compound; case; functional; remark; result
amorphous SiO2 with a surface Si-CH3 density of 4.1 nm⁻²; "C atom (in a molecule with no bond to the surface; bonded to H and 2 C; one of 5 alike) of intact adsorbed aniline, coverage 0.69 × 10¹⁴ cm⁻²"; HSE06 ΔSCF on r2SCAN+rVV10 geometries; "not checked against measurements; one small patch, and a learned potential made the glass"; C 1s binding energy shift referenced to the C bonded to H and 2 C in gas-phase C6H5NH2, average of 5 such atoms -1.23 eV
clean (001)-oriented monoclinic HfO2 surface; "C atom (in C3H7O; bonded to 3 H and C; one of 2 alike) of reacted iPrOH (split into C3H7O (on Hf) and H (on O)), coverage 0.95 × 10¹⁴ cm⁻²"; r2SCAN ΔSCF on r2SCAN+rVV10 geometries; "not checked against measurements; the surface is metastable, as it has a lower form; other products may be lower"; "C 1s CLS referenced to C bonded to 3 H and C in the free iPrOH molecule, mean of 2 such atoms -0.62 eV; initial-state part of the C 1s shift (relative to C bonded to 3 H and C in gaseous iPrOH, a mean over 2 such atoms) 0.54 eV; final-state (screening) part of the C 1s shift (relative to C bonded to 3 H and C in gaseous iPrOH, a mean over 2 such atoms) -1.16 eV"